DFT results

Ca2Zn2GeSi (P-6m2) | DFT-r2SCAN | enthalpy of formation: -0.58 eV per atom